r²SCAN gives an In atom (bonded to 6 O; 4.00 Å from the defect) at an O vacancy holding two H (charge 0; as two H on metals; the missing O was bonded to 3 In and 1 Zn; nearest metals In at 1.7 Å, Zn at 2.3 Å, In at 2.4 Å, In at 2.7 Å and In at 3.6 Å) in amorphous InZnO_x (In/Zn = 1/3) (remark: such values missed their lab check, which had only other elements; a learned potential made the glass) a quadrupole coupling constant C_Q of ¹¹⁵In of 93 MHz and a quadrupolar asymmetry parameter η_Q of 0.36.

LAK on r2SCAN geometries gives an O atom (bonded to 1 In and 2 Zn; 2.96 Å from the defect) at an O vacancy holding one H (charge +1; as H on metal; the missing O was bonded to 2 In and 2 Zn; nearest metals Zn at 1.9 Å, In at 2.3 Å, Zn at 2.6 Å, In at 2.7 Å and Zn at 3.1 Å) in amorphous InZnO_x (In/Zn = 1/2) (remark: such values missed their lab check; a learned potential made the glass) a nuclear quadrupole coupling constant C_Q of ¹⁷O of 3.13 MHz.

transition-state theory with Eckart tunneling on ωB97M-V//ωB97X-D3(BJ) predicts that the gas-phase reaction Sn(CH₃)₃F + HF → Sn(CH₃)₂F₂ + CH₄ (remark: this method missed its lab check on rates) has a log10(k_∞/k_coll) at 100 °C of -13.8, a log10(k_∞/k_coll) at 200 °C of -11.8, a log10(k_∞/k_coll) at 300 °C of -10.4 and a log10(k_∞/k_coll) at 400 °C of -9.4.

r2SCAN+rVV10 + harmonic transition-state theory on rescaled rev-vdW-DF2 geometries and vibrations gives outward diffusion of N at the Al-terminated θ-CuAl2(001) surface (the most weakly bound atom of an adsorbed layer of 9.6 N atoms/nm² (7 per cell), with the others left on the surface, from its most stable site 2.15 to 5 Å deep to that up to 2.15 Å deep) (remark: not checked against measurements; the layer reconstructs the surface, and other reconstructions may be lower; a whole plane shifted sideways, so it may depend on the slab's size; metastable, as a structure with another adatom moved lies lower; a lower minimum on the inner side makes the barrier from there higher; the saddle leads to a state with another adatom moved) a log₁₀(k/s⁻¹) at 200 °C of 0.1, a log₁₀(k/s⁻¹) at 300 °C of 2.4 and a log₁₀(k/s⁻¹) at 400 °C of 4.0.

ωB97M-V/SMD//B3LYP-D4 predicts that the third transition state for Ge–O bond cleavage in Ge(OGeH₃)₂(OH)-OGeH₃ (GeO₂ cluster model) by H₃PO₄ in water (3 further explicit waters, etchant at 1 mol/L, associative path; at this point: Ge-O breaks) has a Ge-O Wiberg bond order (bond to the leaving group) of 0.15, an IAO charge on the central Ge atom of 1.73 e and a leaving O atom charge (IAO) of -0.83 e.

rev-vdW-DF2//r2SCAN+rVV10 predicts that the reaction HCl(g) → HCl(surface, split or whole) on initially bare diamond(100), with symmetric dimers (2×1), after adsorbing 1.0 HCl per nm² (cell area 1.01 nm²) (remark: r2SCAN+rVV10 missed its lab check on metals; r2SCAN+rVV10's magnetism here may be an artefact) has a coverage-averaged reaction energy, 0 → this coverage of -3.26 eV.

HSE06 predicts that substitutional Na on the Mg site in magnesium oxide (charge 0, spin 1/2, about Cs symmetry, nucleus: O with 6 Mg at 2.09 to 2.14 Å, 2.88 Å from the atom with the most spin) (remark: HSE06, which gave the structure, may spread the hole too far; its structure isn't quite that of the measured centre) has a ¹⁷O isotropic hyperfine coupling constant of -3.94 MHz, an electron–nuclear dipolar coupling constant T for ¹⁷O (A∥ = A_iso + 2T) of -10.4 MHz, a ¹⁷O C_Q of -1.28 MHz, an electric field gradient asymmetry parameter of 0.26, a Voronoi atomic spin population ρ of 0.061 electrons and an integrated s spin density inside the atomic PAW sphere of 0.001 electrons.

r2SCAN+rVV10 predicts that one Ne atom on free-standing monolayer 1H-MoS2 with two neighbouring S vacancies in the upper face (remark: r2SCAN+rVV10 missed its lab check on the few such cases measured; bonds of the sheet break open; new bonds form within the sheet) has an energy at the top of the permeation barrier, measured from the gas-phase level of 7.32 eV and an E_b for crossing the sheet from the upper-side physisorption well of 7.40 eV.

HSE06 gives Se on Si's site next to interstitial Ni in diamond cubic Si [Fd-3m] (in its lowest form at each charge) a Fermi level above E_V at which the stable charge state changes between +1 and 0, for a hydrostatic volume change of -1.5% of 0.734 eV, a Fermi level above E_V at which the stable charge state changes between +1 and 0, for a hydrostatic volume change of +1.5% of 0.792 eV, an ε(+1/0) − E_VBM at +2% (001) biaxial strain, lowest-energy orientation of 0.607 eV, a CTL (+1/0) from the valence band edge at -1% strain, [110] uniaxial loading, most favourable orientation of 0.680 eV and a CTL (+1/0) from the valence band edge at +1% strain, [110] uniaxial loading, most favourable orientation of 0.724 eV.

HSE06 gives Ge on Zr's site next to Nb on Zr's site in monoclinic ZrO2 [P21/c] (charge -2, spin 1/2, about C1 symmetry, nucleus: Zr with 7 O at 2.05 to 2.28 Å, 3.42 Å from the atom with the most spin) (remark: hardly checked against measurements for such a metal; the isotropic part is numerically unsure by about 3 MHz; the isotropic part lacks core polarization) a ⁹¹Zr principal hyperfine coupling constant of smallest magnitude of -10.1 MHz, a ⁹¹Zr principal hyperfine coupling constant of intermediate magnitude of -11.1 MHz and a ⁹¹Zr principal hyperfine coupling constant of largest magnitude of -12.2 MHz.

HSE06 ΔSCF on r2SCAN geometries predicts that the nearest metal to an H on metal at an O vacancy holding one H (charge +1) in amorphous phase of In-Ga-Zn-O with 4:1:1 cation stoichiometry (remark: not checked against measurements; a learned potential made the glass; without the cell's charged background, about 0.2 eV higher per unit of positive charge; some sites include a lasting rearrangement of the glass) has a site-averaged In 3d CLS (14 In sites, site BE minus mean In BE in the defect-free film) of 0.20 eV, an In 3d binding energy minus its mean value in the defect-free film (minimum over 14 In sites) of -0.09 eV, an In 3d core-level binding energy shift relative to the In average in the defect-free film (maximum over 14 sites where the atom is In) of 0.52 eV, a ΔBE(In 3d) vs. the defect-free film's In mean, avg. of the 6 sites bonded to 4 O + 1 H of 0.19 eV and a ΔBE(In 3d) vs. the defect-free film's In mean, avg. of the 8 sites bonded to 5 O + 1 H of 0.20 eV.

r²SCAN gives a Zn atom (bonded to 4 O; 3.73 Å from the defect) at an O vacancy with one H 2.2 Å away (charge -1; as H on metal; the missing O was bonded to 3 Ga; the metals nearest to the vacant site are Ga at 1.6 Å, Ga at 1.6 Å, Ga at 2.5 Å, Ga at 3.2 Å and Ga at 3.3 Å) in amorphous phase of In-Ga-Zn-O with 1:3:2 cation stoichiometry (remark: such values missed their lab check; a learned potential made the glass; metals trap two of the electrons, and in HSE06 such forms are almost never as stable as charge +1) a ⁶⁷Zn quadrupolar coupling constant C_Q of -8.1 MHz and a quadrupolar asymmetry parameter η_Q of 0.72.

r2SCAN on HSE06 geometries predicts that an As–vacancy defect pair (As_Ga–Va_Ga) in gallium arsenide (charge -2, spin 1/2, about Cs symmetry, nucleus: As with 2 Ga at 2.47 Å and 1 As at 2.50 Å, 4.36 Å from the atom with the most spin) has a quadrupole coupling constant e²qQ/h of ⁷⁵As of 156 MHz and a Voronoi atomic spin population ρ of 0.115 electrons.

r2SCAN+rVV10//rev-vdW-DF2 gives the elementary step SiH₃Cl* → SiH₃* + Cl* on the Si termination of tetragonal WSi₂(112) at 16.9 nm⁻² F precoverage (A = 1.24 nm²) (remark: not checked against measurements; the surface itself rearranges; the layer rearranges into a higher form than its reference, and a lower one may exist; the layer has a lower arrangement that the search missed; may include a further rebuilding of the surface) a ΔE_rxn (species adsorbed separately) of 0.84 eV.

transition-state theory on r2SCAN+rVV10 with PBEsol's prefactor gives a single Bi adatom on the W(211) surface (remark: this method missed its lab check on barriers; the program warned about an electronic state; the slab's magnetism may be an artefact) a k_hop per path along the easiest direction (T = 25 °C) of 1e+06 s⁻¹, a k_hop per path along the easiest direction (T = 100 °C) of 1.7e+07 s⁻¹, a k_hop per path along the easiest direction (T = 250 °C) of 4e+08 s⁻¹ and a k_hop per path along the easiest direction (T = 400 °C) of 2.3e+09 s⁻¹.

RPBE//r2SCAN+rVV10 gives the etch reaction FeF3(s) + 2 CH4(g) → FeF(CH3)2(g) + 2 HF(g) of FeF₃ in its bulk form [R-3c] (remark: only r2SCAN+rVV10 has a lab check's verdict) a ΔE_overall per atom removed of 3.51 eV.

r2SCAN with HSE06 band edges gives substitutional Rh on the Al site in cubic ordered AlSb₀.₁₂₅As₀.₈₇₅ [F4̄3m, cubic] (ordered alloy, 16e site, first shell of 3 As and 1 Sb atoms, mean neighbour distance 2.49 Å) (remark: a charge may not be stable) a maximum stable charge state, q_max of 2 e.

optB88-vdW on rev-vdW-DF2 geometries predicts that an ordered monolayer of the amine C10H6F17N (R-NH2 → RNH2*, R = 1H,1H,2H,2H-perfluorodecyl) on pristine (111) facet of Rh (packing density 2.3 molecules/nm², 1 per supercell) (remark: not checked against measurements) has a reaction energy per molecule relative to the uncoated surface and gas-phase molecules (negative = favorable) of -2.36 eV.

HSE06 ΔSCF on r2SCAN+rVV10 geometries gives a C atom (in a molecule with no bond to the surface; bonded to 3 H and C) of intact adsorbed EtCOOH on β-Si₃N₄(0001) termination carrying 6.0 NH₂ + 6.0 NH per nm² (adsorbed at an areal density of 0.67/nm²) (remark: not checked against measurements) a C 1s CLS vs. C bonded to 3 H and C in gas-phase propionic acid of -1.71 eV.

PBEsol ΔSCF on r2SCAN+rVV10 geometries gives a Cl atom (in Cl3Ti; bonded to Ti, and to Ga of the surface; one of 2 alike) of the adsorbed product of the step TiCl4 → TiCl3* + Cl* on clean β-Ga₂O₃(010) surface (adsorbed at an areal density of 0.73/nm²) (remark: not checked against measurements; the surface is metastable, as it has a lower form; the product may have lower forms) a Cl 2p3/2 core-level shift (CLS) from the line of Cl bound to Ti in gas-phase TiCl₄ of -0.89 eV.

PBEsol on rescaled r2SCAN geometries predicts that interstitial C in cubic hafnium nitride [Fm3̄m, cubic] (most stable configuration, C chemical potential from CH₄ (reactant) and H₂ (product)) (remark: not checked against measurements) has a heat of solution without zero-point correction of 5.65 eV and an energy of solution corrected for zero-point vibrations using r2SCAN frequencies of 5.12 eV.

PBE0-D3(BJ) on r2SCAN+rVV10 geometries gives the reaction Si-O + HF → Si-F + H-O of one molecule with one Si-O bond in amorphous La2Si2O7 (at one 1.61 Å bond picked as typical, with the attacked Si bonded to 4 O, and the leaving O to 1 Si and 3 La at angles of 94°, 96° and 145° to the bond) (remark: not checked against measurements; a learned potential made the glass; other bonds change too; the search is unsure in glasses with a metal) an encounter complex energy relative to the infinitely separated molecule and glass of -0.49 eV.

r2SCAN molecular dynamics predicts that the recoil ejection of CuH from the surface of pristine Cu(111) after an uptake of 6.1 H atoms nm⁻² (outward-normal kick to the whole CuH group incl. shared ligands, 9 Cu-Cu, 1 Cu-H and 2 H-Cu bonds to the surface, Cu 0.94 Å below the highest atom, 0.66 nm² cell, 0 K, single trajectory at 5.365 eV recoil, departing fragment = kicked atoms plus ligands still attached, minus any that broke away) has a rise of the departing fragment at 134.82 fs of 3.53 Å and a rise of the departing fragment at 178.82 fs of 4.00 Å.

r²SCAN gives C on Hf's site near the interface of monoclinic HfO2(001) on amorphous SiO2 (0.4 Å into the monoclinic HfO2 from interface 2, at a site bonded to 7 O, Fermi level at the VBM of monoclinic HfO2, against graphite and hcp Hf) (remark: one site in one model; includes a wider rearrangement of the stack; not checked against measurements) a ΔH_f (q = +1) of 7.68 eV and a ΔH_f (q = 0) of 8.10 eV.

PBEsol predicts that Cu diffusion along the coincidence interface of Ru(0001) with TiN(001) (16:11 surface unit cells, twist angle 4.3°, in-plane strain in TiN of 3.1% and -0.2%) (remark: the same calculation in r2SCAN missed its lab check; an idealized interface) has a diffusion activation energy along [21̄1̄0], including any defect formation of 3.59 eV, a diffusion activation energy along [011̄0], including any defect formation of 3.59 eV, an activation energy difference relative to bulk diffusion, along the easiest direction of -1.43 eV and a segregation-corrected activation energy difference, Q_gb + E_seg − Q_bulk (easiest direction) of -2.82 eV.

HSE06 predicts that C on Al's site next to Zn on Al's site in α-Al2O3 [R-3c] (charge +3, spin 3/2, about C3 symmetry, nucleus: Al with 6 O at 1.81 to 1.98 Å, 1.94 Å from the atom with the most spin, mean of 3 alike) (remark: a state with opposed spins is lower; the ground state is unsure) has a ²⁷Al C_Q of 7.40 MHz, an electric field gradient asymmetry parameter of 0.45, a Voronoi atomic spin population ρ of -0.005 electrons, an integrated s spin density inside the atomic PAW sphere of -0.002 electrons, an atomic p spin population ρ_p (PAW sphere) of -0.003 electrons and a d-projected spin magnetization within the atom's PAW sphere of -0.001 electrons.

ωB97X-D3(BJ) predicts that the gas-phase formation of WO(CH₃)Cl₃ and In(CH₃)₂Cl from WOCl₄ and In(CH₃)₃ via ligand exchange has a singlet TS entropy with respect to the isolated reactants (step 1 of 2, 298 K, 1 bar) of -197.5 J/(mol K) and a change in zero-point energy from the free reactants to the transition state of step 1 of 2 on the singlet surface of 6.7 kJ mol⁻¹.

RPBE//rev-vdW-DF2 gives the reaction Ru(dmpd)2* → Ru(dmpd)* + dmpd* on Ru(0001) precovered with 5.0 O per nm² (1.59 nm² cell, dmpd: 2,4-dimethylpentadienyl) (remark: the clean surface's value is doubtful; the clean surface was searched harder than the layer; DFT didn't follow the whole path; it binds differently on the clean surface) a difference in gas-referenced transition-state energy between the covered and clean surfaces (covered − clean) of 1.01 eV.

r²SCAN predicts that an In atom (bonded to 5 O; 3.64 Å from the defect) at an O vacancy holding one H (charge +1; as H on metal; the missing O was bonded to 2 Ga and 1 Zn; nearest metals Ga at 1.6 Å, Zn at 2.6 Å, Ga at 2.7 Å, Ga at 2.9 Å and Ga at 3.1 Å) in amorphous phase of In-Ga-Zn-O with 1:2:1 cation stoichiometry (remark: not checked against measurements; a learned potential made the glass; without the cell's charged background, about 0.2 eV higher per unit of positive charge; with the core hole its sign may differ) has an In 1s XPS binding energy shift (initial-state approximation) referenced to the mean of all In sites in the defect-free film of -0.35 eV and an initial-state contribution to the In 1s binding energy shift, referenced to the same atom with no defect present of 0.07 eV.

detailed balance with unit sticking on optB88-vdW//rev-vdW-DF2 gives CH₃CHCH₂ on Al/Ru-terminated RuAl(110) (remark: the same calculation in rev-vdW-DF2 missed its lab check on binding energies) a common logarithm of the desorption rate coefficient k_des in s⁻¹ at 200 °C of 4.2, a common logarithm of the desorption rate coefficient k_des in s⁻¹ at 300 °C of 6.5 and a common logarithm of the desorption rate coefficient k_des in s⁻¹ at 400 °C of 8.1.

RPBE on r2SCAN geometries predicts that vacancy-mediated Ag diffusion in cubic nickel disilicide [Fm3̄m, cubic] (from substitutional Ag on the Ni sublattice plus an Ni vacancy, the most stable pair having Ag on an Si site) (remark: the same calculation in r2SCAN missed its lab check; an upper bound) has a diffusion activation energy at constant vacancy concentration of 2.25 eV.

ωB97X-D3(BJ) predicts that the protonolysis reaction In(CH₃)₃ + HN(CH₃)₂ → In(N(CH₃)₂)(CH₃)₂ + CH₄ in the gas phase has an activation entropy at 298 K and 1 bar relative to the separated reactants on the singlet surface of -179.9 J/(mol K) and a zero-point energy correction to the activation enthalpy from separated reactants (singlet pathway) of -8.1 kJ mol⁻¹.